A neutral native Ir interstitial (Irᵢ) in tetragonal SrIr₂Si₂ in I4/mmm (25 atoms per supercell) was studied in r²SCAN, where its displacement d_max of the most displaced host atom equals 0.528 Å.

A neutral missing Y atom (V_{Y}) (14-fold site) in hexagonal Y₈Ru in P6̄2m (27 atoms per supercell) was studied in r²SCAN, where its displacement d_max of the most displaced host atom equals 0.637 Å.